Computed values

Crystal, Symmetry, System, Theory, Remark, Work function [eV]
(100) Ag7Cu surface, Cmmm, 11.7 Å thick, PBEsol, -, 4.33
(100) YFe4Ge2 surface, P42/mnm, 7.1 Å thick, HSE06, doubtful, 4.68
(101) ZrW4Mo5 surface, P4/mmm, 6.2 Å thick, r²SCAN, -, 3.86
(101) Y5Sc4In4 surface, I4/m, 4.4 Å thick, LDA, -, 2.88
(10-10) PdFeTe2 surface, P-3m1, 10.3 Å thick, PBEsol, -, 4.72
ThSe (thorium monoselenide), -, "thin film exposing the (110) face, roughly 10 Å in thickness, outermost Th sites occupied by La", PBEsol, -, 1.92
(100) MnFeSn4 surface, I422, 6.5 Å thick, LDA, -, 4.43
(110) ordered W1.5Mo0.5Cr surface, P4/mmm, 8.6 Å thick, HSE06, -, 4.89